r²SCAN+rVV10 with HSE06 band edges run on Fm-3m NaCl (100)/P-4m2 AlGaAs2 (001) [zincblende (100)] stack finished: valence offset (film less substrate) = -3.46 eV, conduction offset (film less substrate) = 1.47 eV
r²SCAN+rVV10 with HSE06 band edges run on P4_12_12 TeO2 (101)/P6_3/mmc MoSe2 (0001) stack finished: valence offset (film less substrate) = -1.67 eV, conduction offset (film less substrate) = 1.05 eV
r²SCAN+rVV10 with HSE06 band edges run on R-3 SbI3(0001) on P-3m1 CaCd2Sb2(0001) finished: valence offset (film less substrate) = -2.43 eV, conduction offset (film less substrate) = -0.816 eV
r²SCAN+rVV10 with HSE06 band edges run on F-43m SiGe (110)/P-3m1 BaMg2P2 (0001) stack, lattice match 2 finished: valence offset (film less substrate) = 0.659 eV, conduction offset (film less substrate) = -0.0898 eV
r²SCAN+rVV10 with HSE06 band edges run on P4/nmm BiOBr (001)/P4/nmm SnO (001) stack finished: valence offset (film less substrate) = -3.43 eV, conduction offset (film less substrate) = -0.878 eV
r²SCAN+rVV10 with HSE06 band edges run on P4mm PbTiO3 (100)/P2_1/m In6S7 (101) stack finished: valence offset (film less substrate) = -1.59 eV, conduction offset (film less substrate) = 0.562 eV
r²SCAN+rVV10 with HSE06 band edges run on Fm-3m BaF2 (110)/P3_221 SiO2 (10-11) stack, lattice match 2 finished: valence offset (film less substrate) = -1.23 eV, conduction offset (film less substrate) = -0.254 eV
r²SCAN+rVV10 with HSE06 band edges run on F-43m AlP (110)/F-43m BAs (110) stack finished: valence offset (film less substrate) = -1.10 eV, conduction offset (film less substrate) = -0.591 eV
r²SCAN+rVV10 with HSE06 band edges run on P21/m PbTi3O7(001) on Pnnm RuSb2(010) finished: valence offset (film less substrate) = -1.82 eV, conduction offset (film less substrate) = 0.943 eV
r²SCAN+rVV10 with HSE06 band edges run on P3_121 BaZnO2 (10-12)/Pbca PdSe2 (001) stack, lattice match 2 finished: valence offset (film less substrate) = -2.33 eV
r²SCAN+rVV10 with HSE06 band edges run on I-42d AgGaTe2 (101)/Fm-3m Mg2Ge (110) stack finished: valence offset (film less substrate) = -0.481 eV, conduction offset (film less substrate) = 0.157 eV
r²SCAN+rVV10 with HSE06 band edges run on I-42d CuAlSe2(110) on Ia-3 Gd2O3(110) (remark: 4f levels left out) finished: valence offset (film less substrate) = 3.09 eV, conduction offset (film less substrate) = 0.0102 eV
r²SCAN+rVV10 with HSE06 band edges run on I4_1/a ZrGeO4 (112)/F-43m CdTe (110) stack finished: valence offset (film less substrate) = -2.95 eV, conduction offset (film less substrate) = 1.58 eV
r²SCAN+rVV10 with HSE06 band edges run on Pmc2_1 AlGaN2 (100) [wurtzite (11-20)]/Pnma NaMgF3 (010) stack finished: valence offset (film less substrate) = 4.32 eV, conduction offset (film less substrate) = -0.901 eV
r²SCAN+rVV10 with HSE06 band edges run on P-3m1 SrMg2Sb2 (0001)/Pnma SrHfO3 (010) stack finished: valence offset (film less substrate) = 3.95 eV, conduction offset (film less substrate) = -0.502 eV
r²SCAN+rVV10 with HSE06 band edges run on F-43m InSb (110)/P-43m Cu3TaSe4 (110) stack finished: valence offset (film less substrate) = 0.902 eV, conduction offset (film less substrate) = -1.40 eV
r²SCAN+rVV10 with HSE06 band edges run on P-3m1 SrMg2Sb2(0001) on I-42d ZnSnP2(110) finished: valence offset (film less substrate) = 0.332 eV, conduction offset (film less substrate) = -0.0898 eV
r²SCAN+rVV10 with HSE06 band edges run on Fddd Ag2SeO4(001) on P63/mmc WSe2(0001) finished: valence offset (film less substrate) = -1.92 eV, conduction offset (film less substrate) = -1.30 eV
r²SCAN+rVV10 with HSE06 band edges run on P42/nmc ZrO2(001) on I41/a CaMoO4(001) finished: valence offset (film less substrate) = 0.115 eV, conduction offset (film less substrate) = 0.987 eV
r²SCAN+rVV10 with HSE06 band edges run on P4/nmm CaHCl (001)/P4/nmm BiOI (001) stack finished: valence offset (film less substrate) = 0.174 eV, conduction offset (film less substrate) = 3.08 eV
r²SCAN+rVV10 with HSE06 band edges run on F-43m AlAs (100)/P4_32_12 ZnP2 (001) stack finished: valence offset (film less substrate) = 0.510 eV, conduction offset (film less substrate) = 0.364 eV
r²SCAN+rVV10 with HSE06 band edges run on I4/mmm Ca4Bi2O (001)/Fd-3m Si (111) stack, lattice match 3 finished: valence offset (film less substrate) = -0.0890 eV, conduction offset (film less substrate) = -0.282 eV
r²SCAN+rVV10 with HSE06 band edges run on P6_3/mmc WS2 (0001)/I4/mmm BaO2 (001) stack finished: valence offset (film less substrate) = 0.319 eV, conduction offset (film less substrate) = -2.03 eV
r²SCAN+rVV10 with HSE06 band edges run on I-4 ZnAl2Te4 (100)/F-43m CdS (100) stack finished: valence offset (film less substrate) = 1.18 eV, conduction offset (film less substrate) = 1.27 eV